formula  symmetry  theory  result
NiPtSi  Pnma  r²SCAN  mean Bader atomic volume of nickel 12.2 Å^3; mean Bader atomic volume of platinum 20.5 Å^3; mean Bader atomic volume of silicon 8.9 Å^3
Cl₂F₂Rb₂Zn  I4/mmm  r²SCAN  m_e* (DOS) 0.51 m0; conduction band effective density of states N_c at 300 K 9e+18 per cm³; CB1–CB2 separation 2.97 eV; effective mass of holes 4.2 m0; m_h* (DOS) 6.3 m0; N_v at 300 K 4e+20 per cm³